Calculated properties

With LC-ωPBE, we obtain for tetragonal PrSeCl [P4/nmm, no. 129] (fixed PrTeCl cell) a largest spin moment on one atom of 1.893 μB.